Computed values

Q: What does rev-vdW-DF2 give for ordered PtS1.4Se0.6 [P3m1] (+1.6% strain along [1-100], no Poisson relaxation)?
A: The mean NN distance is 2.446 Å, the shortest center-to-vertex distance in the S coordination polyhedron is 2.420 Å and the largest S–ligand distance in the first coordination shell is 2.443 Å.